Calculated properties

We ran rev-vdW-DF2 on SiH$_{2}$Cl$_{2}$ on Si-terminated CoSi$_{2}$(111) with a preadsorbed CH$_{2}$CHCH$_{2}$ density of 6.3 × 10¹⁴ cm⁻² (A = 1.12 nm²) (remark: the surface itself rearranges; the search may have missed a lower arrangement of the layer) and found that its total net Bader charge summed over the adsorbate atoms is -0.01 e, its ΔΦ$_{ads}$ is 0.17 eV and its highest harmonic wavenumber of the adsorbate is 2252 1/cm. We ran PBEsol ΔSCF on r2SCAN+rVV10 geometries on a C atom (bonded to 3 H and Al) of intact adsorbed AlMeCl2 on α-cristobalite SiO2(101) with 4.9 single silanols per nm² (coverage 0.61 per nm²) (remark: its lab check passed, but had no case like this) and found that its E$_{B}$(C 1s) (adsorbate-free surface E$_{vac}$ = 0, calibrated to one experimental line) is 289.10 eV. We ran PBEsol on rs-ZnO with 41.7 cation% Mg (cell and ions relaxed to zero stress, single Zn$_{28}$Mg$_{20}$O$_{48}$ SQS cell) (remark: the same calculation in r2SCAN+rVV10 missed its lab check) and found that its energy relative to the wurtzite phase is 34.4 meV per formula unit. We ran r2SCAN on a Zn atom (neighbours O at 1.96, 1.99, 2.00 and 2.01 Å; nearest metal Zn at 2.80 Å; 3.87 Å from the defect) at an O vacancy (charge +1; the missing O was bonded to 4 Zn; nearest metals Zn at 1.5 Å, Zn at 2.0 Å, Zn at 2.0 Å, Zn at 2.9 Å and Zn at 3.5 Å) in amorphous gallium-zinc oxide (1:5 Ga:Zn) (remark: a learned potential made the glass; this form is never the stable one in HSE06) and found that its atomic s spin population ρ$_{s}$ in the PAW sphere is 0.001 electrons, its α minus β p-electron population in the atom's PAW sphere is 0.000 electrons and its d-orbital spin population in the atom's PAW sphere is 0.002 electrons. We ran HSE06 on r2SCAN+rVV10 geometries on the anatase polymorph of TiO$_{2}$ with substitution of 2 Ti by Al and 2 O by F in every 8 formula units (most favorable arrangement found, no external stress) (remark: the same calculation in r2SCAN+rVV10 missed its lab check; these methods wrongly put other TiO2 phases below rutile) and found that its total energy with respect to the rutile phase is -23.1 meV per formula unit. We ran r2SCAN-D4/SMD//B3LYP-D4 on the aqueous reaction of the HF$_{2}$⁻ ion with Ti(OH)$_{3}$-NH$_{2}$ (a model cluster for the oxidised surface of titanium nitride) that breaks the Ti–N bond (plus 3 explicit H2O, etchant conc. 1 M, route beginning with attachment of the incoming group to the metal) (remark: this method missed its lab check; the metal has fewer neighbors than in many solids, so may react far more easily than its film; the metal may hold too few waters; ωB97M-V's barriers on metals are below measured ones) and found that its Gibbs energy of activation at 25 °C taken as the largest increase from the reactants or any preceding minimum is 22.3 kJ mol⁻¹ and its log10 of the Eyring rate constant per bond (s⁻¹) at 25 °C and 1 M etchant is 8.9. We ran LDA on PBEsol geometries on randomly placed Si atoms on Ti sites in Ti [P63/mmc] (3.1 per 100 lattice sites) and found that its g(E$_{F}$), electronic density of states per atom at the Fermi level is 1.0 states/(eV atom). When the gas-phase reaction MoO2Br2 + SiH3OH → MoO(OSiH3)(OH)Br2 (second reactant: a molecular model of a lone silanol, in its smallest model; surface modeled: silica) is calculated with PW6B95-D3(BJ)//ωB97X-D3(BJ) (remark: not checked against measurements), the ΔH$_{rxn}$ at 298 K is -18.5 kJ mol⁻¹. When an In atom (bonded to 5 O at 2.07 to 2.25 Å) in amorphous indium-gallium oxide (1:2 In:Ga) (non-defective cell, melt-quench realization 2) is calculated with r2SCAN (remark: such values missed their lab check, which had only other elements; a learned potential made the glass), the C_Q (e²qQ/h) of ¹¹⁵In is -263 MHz and the electric-field-gradient (EFG) asymmetry η is 0.58. When beta-ZrSi [Cmcm] is calculated with PBEsol (remark: not checked against measurements), the electron-phonon coupling strength λ is 0.153, the transport electron-phonon coupling constant λ$_{tr}$ along a is 0.146, the λ$_{tr}$ (∥ b) is 0.155, the transport electron-phonon coupling constant λ$_{tr}$ along c is 0.151 and the logarithmically averaged phonon energy ħω_log is 25.4 meV. When diamond-structure Si (Fd-3m) in which Ge replaces 1.85% of the atoms (N_Ge = 9.2×10²⁰ cm⁻³) (periodic dopants in the neutral charge state, lattice vectors of the r2SCAN-relaxed undoped host, spin-orbit effects omitted) is calculated with LAK on r2SCAN geometries (remark: the same calculation in HSE06 missed its lab check), the calculated doping-induced band gap change between the host-like band edges is -0.008 eV. When the reaction Ti(N(CH3)2)(NH)* → Ti(HN(CH3)2)N* on N/Ti-terminated TiN(100) is calculated with optB88-vdW//rev-vdW-DF2 (remark: the same calculation in rev-vdW-DF2 missed its lab check), the intrinsic activation energy of the surface step, from the adsorbed reactant is 2.14 eV.